Calculated properties

With r2SCAN on HSE06 geometries, we obtain for La on Zr's site next to a vacancy of O in monoclinic ZrO2 (P21/c) (charge -2, spin 1/2, on the O site with 3 Zr at a mean 2.09 Å, about C1 symmetry, nucleus: Zr with 6 O at 2.05 to 2.35 Å, 3.31 Å from the atom with the most spin) (remark: hardly checked against measurements for such a metal; the orbital term is left out, and may be large; the isotropic part lacks core polarization; in a test radical the isotropic part was over 25% off the all-electron value) a ⁹¹Zr anisotropic hyperfine coupling constant b (A∥ = a + 2b) of 3.08 MHz.